Cd2SSe (P3m1) was studied in DFT (PBEsol), where its E_f equals -0.58 eV per atom.
Within DFT (PBEsol), NaCl-type strontium monotelluride is found to have a V/N of 36.2 Å³ per atom.
Hf3ZrN4 (Pm-3m) was studied in DFT (PBEsol), where its wavenumber of the lowest-lying optical phonon at the Brillouin zone centre (negative if imaginary) equals 146.4 cm-1, its dimensionless electron–phonon coupling λel-ph equals 0.689 and its electronic mean free path ℓ at room temperature equals 6.151 nm.
Within DFT (PBEsol), spinel zinc indate is found to have a ρ of 6.688 g/cm3, a mean NN distance of 2.068 Å, a cell parameter a of 8.934 Å and an average distance from the In site to its 6 nearest neighbors of 2.184 Å.
Within DFT (PBEsol), Al3N2P (Imm2) is found to have a V/N of 13.1 Å³ per atom.
potassium copper phosphide (K2CuP) (Cmcm) was studied in DFT (PBEsol) (remark: without LO-TO splitting), where its highest-frequency Γ mode without LO–TO splitting equals 354 cm-1.
Within DFT (r2SCAN), Hf2TaC2N (P-3m1) is found to have an E_f of -1.33 eV per atom.
Within DFT (PBEsol), tin silicide (SnSi3) (P-4m2) (remark: doubtful: the gap is so narrow that the bands may be crossed or inverted) is found to have a computed bandgap of 0.09 eV.